| Crystal | Symmetry | System | Theory | Result |
|---|---|---|---|---|
| trigonal NbTaHfC3 | P3m1 | - | DFT (PBEsol) | ΔE_f -0.80 eV per atom |
| (010)-oriented monoclinic Al3Cu surface | C2/m | 7.0 Å thin film | r2SCAN meta-GGA | surface energy σ 1.07 J m-2 |
| monoclinic GaIn2AlAs3P | Cm | - | PET-OMat-S+D3(BJ) (machine-learned potential) | ΔE_f -0.26 eV per atom |
| trigonal AlGa3N3P | P3m1 | - | DFT (PBEsol) | near-Fermi-level density of states (DOS, window half-width ≈ 0.4 eV) 0.065 states/eV per atom |